Within DFT-PBEsol, InGa5Al2N2P6 (Cm) is found to have an energy of mixing from Ga3AlNP3 and In3AlNP3 in the R3m structure of 24.28 meV/atom.